{"compound": "Ta4N5", "space_group": "I4/m", "system": "C migration by the interstitial mechanism, on the way C takes a site of N and pushes that atom out, at the highest saddle for diffusion in three dimensions, C next to 2 N", "method": "DFT (r2SCAN)", "shortest C-N distance [Å]": 1.40, "distance of C from the nearest ideal N site [Å]": 1.30, "length of C's hop [Å]": 1.38}